Simulation summary

| Formula | Symmetry | Case | Theory | Remark | Result |
|---|---|---|---|---|---|
| zinc-blende GaP | F-43m | Co on Ga's site, net spin 2 μB at charge 0 and 3 μB at charge -1 | HSE | depends on the cell's size; such values missed their lab check | relaxation energy (charge 0, from the geometry of charge -1) 0.05 eV; Huang Rhys factor (charge 0, from the geometry of charge -1) 2.0; effective phonon energy (charge 0, along the 0/-1 configuration coordinate) 18 meV; relaxation energy (charge -1, from the geometry of charge 0) 0.06 eV; Huang Rhys factor (charge -1, from the geometry of charge 0) 2.2; effective phonon energy (charge -1, along the 0/-1 configuration coordinate) 21 meV |
| Q³ α-cristobalite SiO2(101) surface (4.9 SiOH nm⁻²) | - | band of the umbrella of CH3 bonded to N (6 modes per cell) at the reacting site after the step O-H* + HfCp(NMe2)3 → O-Hf(NMe2)3* + CpH, 1.6 nm² cell | rev-vdW-DF2 | not checked against measurements; the product may have lower forms | infrared intensity (per cell, field normal to the surface) 0.8 km/mol |
| amorphous gallium zinc oxide with an atomic Ga:Zn ratio of 2:1 | - | Ga atom (bonded to 4 O at 1.81 to 1.95 Å), defect-free, quenched sample 6 | r²SCAN | such values missed their lab check; a learned potential made the glass | quadrupole coupling C_Q of ⁷¹Ga 22.9 MHz; field-gradient asymmetry η 0.45 |
| AlN(0001), with NH2 on three in four of the top Al atoms and NH3 on the rest, after replacing 9.0 NH2 per nm² by Br | - | 1.00 nm² cell | HSE06//r2SCAN+rVV10 | a rebuilt layer, which a real surface needn't reach; the polar slab has an unscreened field | shift of the vacuum level from the unmodified surface (against the potential deep in the slab) 3.23 eV |
| pristine Ru(0001) | - | one impact of a neutral 25 eV H atom, incident along the normal, on a line that passes 0.77 Å from Ru at the top and 1.30 Å from Ru 2.0 Å below the top, slab at 0 K, at the moment of the greatest force on the projectile | r²SCAN | not checked against measurements; one trajectory, not a mean; leaves out the loss to the electrons, which may be larger | potential energy (relative to the slab at rest and the projectile far away) 18.39 eV |
| the sublimation Zn(C4H7)2(s) → Zn(C4H7)2(g) (C4H7 has SMILES [CH-]=C(C)C) | - | chain structure, space group P21, 16 formula units per primitive cell | rev-vdW-DF2 | this method missed its lab check on differences between like compounds; this functional's sublimation energies depend on the pseudopotentials | static sublimation energy (no vibrations) 92.3 kJ/mol; sublimation enthalpy at 298 K (estimated as the static energy minus 2RT) 87.3 kJ/mol |
| bare Cu(111) surface | - | B atom (in BCl2; bonded to 2 Cl, and to 3 Cu of the surface) of the adsorbed product of the step BCl3 → BCl2* + Cl*, coverage 1.14 per nm² | r2SCAN ΔSCF on r2SCAN+rVV10 geometries | its lab check passed, but had no case like this; the product may have lower forms | core-level B 1s binding energy (from the Fermi level, calibrated to one measured line) 190.24 eV |
| bixbyite In2O3 | Ia-3 | Te on O's site, net spin 0 μB at charge +2 and 1 μB at charge +1 | HSE | one charge is never the lowest (negative U); the host also self-traps holes; such values missed their lab check | emission width at 0 K (hole capture at charge +1) 0.45 eV |
| rock salt AlN with C on 4.17% of the anion sites and O on 4.17% of the anion sites | - | stress-free, Al48C2N44O2 cell | r²SCAN | not checked against measurements | lattice constant a 4.049 Å |
| exit-channel complex of the gas-phase Zr(CH3)Cl3 + Al(CH3)3 → Zr(CH3)2Cl2 + Al(CH3)2Cl ligand exchange | - | singlet | PW6B95-D3(BJ)//ωB97X-D3(BJ) | not checked against measurements | enthalpy at 298 K relative to the separated reactants -69.2 kJ/mol |
| sphalerite-type cadmium(II) telluride | - | defect pair of P replacing Te and Cl replacing Te, charge 0, Cs symmetry, local vibrational mode: the highest of 4, mainly a stretch of Cd-P | RPBE at r2SCAN's lattice | - | harmonic wavenumber (64-site cell, one k-point) 323 cm-1 |
| the gas-phase silylation Ru(C2H5)Cp(CO)2 + SiH2Cl2 → Ru(SiHCl2)Cp(CO)2 + C2H6 | - | - | ωB97M-V//ωB97X-D3(BJ) | not checked against measurements | reaction enthalpy at 298 K -156.8 kJ/mol; Gibbs energy of reaction at 100 °C and 1 bar -146.6 kJ/mol; Gibbs energy of reaction at 200 °C and 1 bar -143.2 kJ/mol; Gibbs energy of reaction at 300 °C and 1 bar -139.7 kJ/mol; Gibbs energy of reaction at 400 °C and 1 bar -136.0 kJ/mol |
| the reaction Al(C2H5)3Cl* → Al(C2H5)2Cl* + C2H5* on Al-terminated Ni2Al3(10-11) | - | - | rev-vdW-DF2 | this method puts whole depositions too far uphill | reaction energy (each species adsorbed separately) -0.74 eV |
| a-InGaZnO (In:Ga:Zn = 3:2:1) | - | H atom (of a hydroxyl; nearest O at 0.978 and 1.79 Å; its O has Zn at 2.14 Å (which has 5 O), In at 2.18 Å (5 O), In at 2.36 Å (6 O), In at 2.50 Å (6 O)) at interstitial H (charge +1; as a hydroxyl; nearest metals In at 2.3 Å, In at 2.5 Å, In at 2.6 Å, Zn at 2.7 Å and In at 2.8 Å) | HSE06 on r2SCAN geometries | such values missed their lab check, which had only other elements; a learned potential made the glass | quadrupole coupling C_Q of ²H 0.249 MHz; field-gradient asymmetry η 0.07 |
| SiH2OCH(CH3)2(ads) → CH3CH(CH3)O(ads) + SiH2(ads) on mixed-terminated (Si/Ti) Ti5Si3(0001) | - | - | harmonic transition-state theory on rev-vdW-DF2 | this method missed its lab check on barriers; the program warned about an electronic state; the barrier may be too low, as DFT didn't follow the whole path | log10 of the forward rate constant in s⁻¹ (200 °C) 8.4; log10 of the forward rate constant in s⁻¹ (300 °C) 9.2; log10 of the forward rate constant in s⁻¹ (400 °C) 9.9; log10 of the backward rate constant in s⁻¹ (300 °C, per site at unit coverages) 0.9 |
| the reaction SiN(CH3)2* → N(CH3)2* + Si* on Co/Si-terminated CoSi2(110) | - | - | rev-vdW-DF2 | this method missed its lab check | activation barrier from the adsorbed reactant 1.02 eV |
| fluorinated monoclinic HfO2(001) surface with 7.6 bridging F atoms per nm² | - | surface Hf atom (bonded to 4 O and 2 F, and to N of the adsorbate; 1.0 Å below the adsorbate-free surface's top heavy atom) beside intact adsorbed N2H4, coverage 0.95 per nm² | HSE06 ΔSCF on r2SCAN+rVV10 geometries | its lab check passed, but had no case like this; one of several forms of this termination; the surface is metastable, as it has a lower form; its calibration, in a metal, may not carry over; less sure for a transition metal in a compound | core-level Hf 4f7/2 binding energy (from the vacuum level of the adsorbate-free surface, calibrated to one measured line) 22.71 eV |
| subsurface nitrogen occupying an interstitial position in Pt(111) | - | the most weakly bound atom of an adsorbed layer of 10.6 N atoms/nm² (5 per cell), with the others left on the surface, most stable site 2.15 to 4.3 Å deep | rev-vdW-DF2 | - | largest displacement of a host atom (in the cell, from all its N atoms together) 0.78 Å; strain energy of the host lattice (in the cell, from all its N atoms together) 1.97 eV |
| reaction MoH2Cp2* → MoH2(cyclo[CCHCHCHCH])(Cp)* + H* on Si-terminated tetragonal MoSi2(112) precovered with 4.8 I per nm² | - | 1.65 nm² cell | harmonic transition-state theory on r2SCAN+rVV10//rev-vdW-DF2 | the same calculation in rev-vdW-DF2 missed its lab check on clean surfaces' barriers; the surface itself rearranges; the layer rearranges into a higher form than its reference, and a lower one may exist; any barrier to entering the layer is left out; may be too fast, as any rise to the separated fragments isn't counted | log10 of the reaction probability per collision from the gas (300 °C, if the layer doesn't block it) -3.7 |
| near-interface Ge dangling bond with three Ge–Si back bonds in the SiO2/unstrained Si0.75Ge0.25(001) system | - | 0.5 Å into the Si0.75Ge0.25 from interface 2, total charge 0, reaction: Ge-H → bare Ge + H in a nearby bond | r2SCAN + harmonic transition-state theory | one path at one site in one model; more than one step, with one saddle converged; only H's modes are counted; no tunnelling; the same calculation in HSE06 missed its lab check | kinetic isotope effect on the forward rate, hydrogen over deuterium (at 125 °C) 1.9; kinetic isotope effect on the forward rate, hydrogen over deuterium (at 400 °C) 1.6 |
| 1L-PtS2 on polar 1L-Ga2Te3 (α-In2Se3 type) | - | 2×2 on √3×√3 cells, rotated by 30°, the polar layer strained to fit, the polar layer's dipole away from PtS2, which lies on its sixfold side | rev-vdW-DF2 | not checked against measurements; rough, as the gap is nearly or fully closed | electrostatic potential step (vacuum above minus below) -0.965 V |
| Si–O bond scission of Si(CH3)2–O by aqueous OH⁻ in cyclic Si(CH3)2O(SiH2O)3 (cluster model for a low-dielectric-constant organosilicate) | - | 3 further explicit waters, etchant at 1 mol/L, associative path | ωB97M-V/SMD//B3LYP-D4 | this method missed its lab check | electronic energy of the reactant complex relative to the separated reactants -33.3 kJ/mol; electronic energy of the first transition state relative to the separated reactants (Si-O forms) -3.3 kJ/mol; electronic energy of the intermediate relative to the separated reactants (adduct) -35.4 kJ/mol; electronic energy of the second transition state relative to the separated reactants (Si-O breaks) -27.9 kJ/mol; electronic energy of the product complex relative to the separated reactants -77.6 kJ/mol |
| interstitial Cu near the interface of HfO2/SiO2 on Si(001) (model 2) | - | 2.4 Å into the amorphous SiO2 from interface 3, the second interface of SiO2 with HfO2, bonded to 2 O at charge +1 | HISS | one site in one model; shallow levels aren't counted | stable charge across the gap of Si 1 e |
| H2/IrAl(110) adsorption system (Al/Ir-terminated, 3.9 Al/nm² preadsorbed) | - | 1.02 nm² cell | optB88-vdW//rev-vdW-DF2 | the same calculation in rev-vdW-DF2 missed its lab check on clean surfaces | adsorption energy (negative if bound) -0.08 eV |